Computed values

Ir4In4AlB (C2/m) by LDA (remark: doubtful: it includes the strain energy of another functional's geometry) → energy of mixing ΔE$_{mix}$ (reference states: Ir$_2$In$_2$B and Ir$_2$In$_2$Al, both in space group Immm) -24.24 meV/atom